First-principles data

When a Si atom (bonded to 1 O at 1.88 Å and 3 Si at 2.34 to 2.37 Å; 2.5 Å from the defect's centre; 0.8 Å into the Si from the interface) at interstitial H (charge +1; 1.3 Å into the amorphous SiO2 from the interface) in a stack of SiO2 on Si(110) is calculated with HSE06 ΔSCF (remark: atoms' shifts narrowly missed their lab check; one small model of the interface; the frozen core made Si's shifts 12% too large in test molecules), the Si 2p core-level shift relative to the same atom in the defect-free structure is 0.86 eV. When Al on Si's site next to Pt on Si's site in diamond cubic Si (Fd-3m) (charge -1, atom: Si with 3 Si at 2.31 to 2.36 Å and 1 Pt at 2.33 Å, 2.3 Å from the defect) is calculated with PBEsol ΔSCF on r²SCAN geometries (remark: such values missed their lab check; the ground state's spin is unsure; one k-point can split like atoms by about 0.3 eV; the frozen core may make Si's shifts 10 to 20% too large), the Si 2p XPS chemical shift relative to the defect-free host is -0.82 eV.